Simulation summary

According to rev-vdW-DF2, Al(Me-amd)(CH3)2 adsorbed on Al/Ir-terminated IrAl(110) (Me-amd: N,N'-dimethylacetamidinate) has a largest C-N bond length inside the adsorbate of 1.48 angstrom and a C–C bond distance in the adsorbate of 1.50 angstrom.